Q: What does HSE06 ΔSCF on r2SCAN+rVV10 geometries give for an I atom (bonded to Ti; one of 4 alike) of intact adsorbed TiI4 on (101) face of alpha-cristobalite SiO₂ carrying 4.9 hydroxyls per square nanometre as single silanols (θ = 0.61 nm⁻²) (remark: not checked against measurements)?
A: The core-level I 3d5/2 binding-energy shift (relative to I bonded to Ti in gaseous titanium tetraiodide) is -1.04 eV.

Q: What does r2SCAN ΔSCF on r2SCAN+rVV10 geometries give for an I atom (no bond to the surface; accepting 3 H bonds from N) of reacted HI (split into I (with no bond to the surface) and H (on N)) on (0001) face of beta-Si₃N₄ bearing 6.0 NH₂ and 6.0 NH species per square nanometre (θ = 0.67 nm⁻²) (remark: not checked against measurements; other products may be lower)?
A: The I 3d5/2 binding energy shift relative to I bonded to H in gas-phase HI is -5.77 eV, the I 3d5/2 binding-energy shift excluding final-state relaxation, relative to I bound to H in gaseous HI is -3.88 eV and the final-state term of ΔBE(I 3d5/2) vs. gas-phase HI (reference I bonded to H) is -1.89 eV.

Task: estimate the PBEsol ΔSCF on r2SCAN+rVV10 geometries result for an I atom (in I3Si; bonded to Si; one of 3 alike) of reacted SiI4 (split into I3Si (on O) and I (with no bond to the surface)) on amorphous Al₂O₃ with a surface OH density of 7.2 nm⁻² (θ = 0.90 nm⁻²) (remark: not checked against measurements; one small patch, and a learned potential made the glass; the surface is metastable, as it has a lower form; other products may be lower).
Answer: I 3d5/2 binding energy shift relative to I bonded to Si in gas-phase SiI₄ -1.21 eV

Task: estimate the r2SCAN ΔSCF on r2SCAN+rVV10 geometries result for an I atom (bonded to C, and to 3 Ru of the surface) of intact adsorbed EtI on adsorbate-free Ru(0001) (θ = 0.99 nm⁻²) (remark: not checked against measurements; at best metastable, as a reacted form is lower).
Answer: core-level I 3d5/2 binding-energy shift (relative to I bonded to C in gaseous EtI, after adding the adsorbate-free surface's work function) -0.62 eV, initial-state part of the I 3d5/2 shift (relative to I bonded to C in gaseous EtI, after adding the adsorbate-free surface's work function) 2.71 eV and final-state (screening) part of the I 3d5/2 shift (relative to I bonded to C in gaseous EtI, after adding the adsorbate-free surface's work function) -3.33 eV

Task: estimate the r2SCAN ΔSCF on r2SCAN+rVV10 geometries result for an I atom (bonded to Hf, and to Cu of the surface; one of 2 alike) of intact adsorbed HfI4 on adsorbate-free Cu(111) (θ = 1.14 nm⁻²) (remark: not checked against measurements).
Answer: I 3d5/2 XPS chemical shift referenced to I bonded to Hf in the free HfI₄ molecule after addition of the adsorbate-free surface's work function -1.77 eV, initial-state contribution to the I 3d5/2 core-level shift relative to I bonded to Hf in gas-phase HfI₄, with the work function of the adsorbate-free surface added 0.46 eV and I 3d5/2 final-state shift (screening part only) vs. Hf-bonded I in HfI₄(g), after adding the adsorbate-free surface work function -2.23 eV

Q: What does r2SCAN ΔSCF on r2SCAN+rVV10 geometries give for an I atom (bonded to Hf of the surface; accepting an H bond from O) of reacted HfI4 (split into HfI3 (on Hf and O) and I (on Hf)) on hydroxyl-covered monoclinic HfO₂(1̄11) with OH densities of 2.3 nm⁻² (terminal) and 2.3 nm⁻² (bridging) (θ = 0.76 nm⁻²) (remark: not checked against measurements; other products may be lower)?
A: The I 3d5/2 binding energy shift relative to I bonded to Hf in gas-phase HfI₄ is -2.92 eV, the I 3d5/2 binding-energy shift excluding final-state relaxation, relative to I bound to Hf in gaseous HfI₄ is -2.00 eV and the final-state term of ΔBE(I 3d5/2) vs. gas-phase HfI₄ (reference I bonded to Hf) is -0.92 eV.

Task: estimate the PBEsol ΔSCF on r2SCAN+rVV10 geometries result for an I atom (in HfI3; bonded to Hf; one of 3 alike) of reacted HfI4 (split into ClHfI3 (with Cl from the slab, with no bond to the surface) and I (on Si)) on Si(100)-(2×1), with one Cl on each dimer atom (coverage 0.85 per nm²) (remark: not checked against measurements; other products may be lower).
Answer: I 3d5/2 binding energy shift relative to I bonded to Hf in gas-phase HfI₄ -0.93 eV